Calculated properties

Formula, Space group, Case, Functional, Remark, Result
HfNbN2 (hafnium niobium nitride), Pmmn, "(001) facet, 15.8 Å slab", optB88-vdW, doubtful: it includes the strain energy of another functional's geometry, γ_surf 2.48 J m⁻²
V2CoNiSi8 (vanadium cobalt nickel silicide), C2/m, -, AM05, -, computed VBM–CBM gap 0.00 eV
ε-InSe, -, "atomically thin sheet, 2 monolayers", PBE+D3(BJ), -, ionisation energy 5.64 eV
BrCl2In4N3, Cm, -, MACE-MPA-0 (machine-learned potential), doubtful: it relaxed to a cell whose proportions differ from the given one's by over 8%, volume per atom 23.5 Å3/atom
intermetallic K3NaGa6, I4mm, -, r²SCAN, doubtful: the cell and its end members may not have kept one structure, alloy formation enthalpy from the I4/mmm parent compounds K2Ga3 and Na2Ga3 10.47 meV/atom
(010)-oriented monoclinic HfO2 surface, -, 5.2 Å slab, optB88-vdW, doubtful: it includes the strain energy of another functional's geometry, γ_surf 2.86 J m⁻²
epsilon-Ti2N, P42/mnm, "(001) surface, 4.5 Å film", PBEsol, -, DOS near EF (about ±0.2 eV) 1.093 states/eV per atom
(110)-oriented Ge2N2O surface, Imm2, 11.8 Å slab, PBE+D3(BJ), -, computed Eg (direct) 1.866 eV
PtPd3Ni2Si3 (platinum palladium nickel silicide), Amm2, "(010) facet, 21.2 Å slab", PBEsol, -, DOS near EF (about ±0.2 eV) 0.272 states/eV per atom
Co3Au, Pm-3m, "neutral Au vacancy, 32-atom cell", PBEsol, -, mean outward displacement of first-shell atoms from the defect site -0.099 Å; maximum atomic displacement in the host lattice 0.099 Å
SeSnTe, -, "As_Se in a sheet, doped with 25% arsenic", PBEsol, doubtful, vacuum work function 4.96 eV
Ba2O8Si2Zr, P4bm, -, LDA, -, me* 0.51 m_0
(100)-oriented AsNbP surface, C2/m, 12.1 Å slab, MACE-MPA-0 (machine-learned potential), -, γ_surf 1.41 J m⁻²
(010)-oriented intermetallic Co2AgCu surface, Cm, 7.7 Å slab, PBEsol, -, magnetic moment 0.84 μB per atom
Zn2GaAl3O8 (zinc gallium aluminum oxide), Cm, "V_Al⁰ (site 2 of 3), supercell of 28 atoms", PBE0, "doubtful: the moment doesn't fit the electron count, so bands are partly filled on this k-mesh", computed widest DOS gap near the Fermi level EF 3.010 eV; computed occupied-unoccupied gap 0.000 eV; total spin magnetic moment of the cell 2 μB; largest atomic spin magnetic moment 0.477 μB
CdSnAs2 (cadmium tin arsenide), R-3m, "(11-20) facet, 4.0 Å slab", PBEsol, -, ionisation energy 5.08 eV
(11-20)-oriented MgS2Se2Zn3 surface, P3m1, 10.0 Å slab, r²SCAN, -, electron affinity (EA) 3.46 eV
Fe2SeTe, P4/nmm, -, LDA, -, DOS near EF (about ±0.2 eV) 0.755 states/eV per atom; spin polarisation of the electronic states near the Fermi level 14.08 %; largest atomic spin magnetic moment 2.186 μB
intermetallic Cu2Al3, P-3m1, -, PBEsol, -, DOS near EF (about ±0.2 eV) 0.250 states/eV per atom
Al6Co2CuNiPt2, Pmm2, -, PBE, -, DOS near EF (about ±0.4 eV) 0.364 states/eV per atom; spin polarisation of the electronic states near the Fermi level 10.64 %; largest atomic spin magnetic moment 0.606 μB
(111)-oriented fcc Ni surface, -, 16.0 Å slab, PBE, -, DOS near EF (about ±0.2 eV) 1.677 states/eV per atom; spin polarisation of the electronic states near the Fermi level -80.02 %; largest atomic spin magnetic moment 0.724 μB
S7SeSn4, P3m1, "atomically thin sheet, 2 monolayers", PBE+D3(BJ), doubtful, ionisation energy 6.44 eV
intermetallic In6Al, C2/m, -, r²SCAN, doubtful: it relaxed to a cell whose proportions differ from the given one's by over 8%, DOS near EF (about ±0.2 eV) 0.399 states/eV per atom
ZrFe6Si6 (zirconium iron silicide), P6/mmm, -, PBEsol, not the ground state, ΔEf -0.59 eV/atom